DFT results

We ran HSE06 hybrid DFT on an isolated sheet of ordered Sn0.5Ge0.5SSe and found that its ionization energy is 6.47 eV.

When a substitutional copper impurity at the nickel site in bunsenite (NiO) (6.25% Cu) is calculated with DFT (PBE) (remark: not the ground state; doubtful), the density of states within about 0.4 eV of the Fermi energy is 0.580 states/eV per atom, the total spin moment per cell is 25.76 Bohr magnetons and the maximum local spin moment is 1.459 Bohr magnetons.

We ran DFT (PBE) on TaCrN2 (P-6m2) and found that its total magnetic moment per atom is 0.18 μB per atom.

We ran rev-vdW-DF2 on a neutral tin interstitial in ordered ScAuSn0.5Ge0.5 (P-4m2) (24-atom cell, from the pure elements) (remark: doubtful: it includes the strain energy of another functional's geometry) and found that its E_form is 2.60 eV.

When ScAlO3 (R-3) is calculated with rigid-ion Morse (force field), the bulk elastic modulus is 238 GPa. Experimentally, ScAlO3 (orthorhombic perovskite, Pnma) has a bulk modulus of 218 GPa (298 K).

When the (110) surface of zinc-blende CuCl (F-43m) (9.4 Å film) is calculated with DFT (PBEsol), the ionization energy is 5.28 eV.

When a substitutional lead impurity at the bismuth site in a sheet of BiSbS3 (1 in 4) is calculated with HSEsol, the electron work function is 6.31 eV.

We ran DFT (PBE) on Pt substituting for Hf in a sheet of HfSe2 (1 in 12) and found that its ionization energy is 5.39 eV.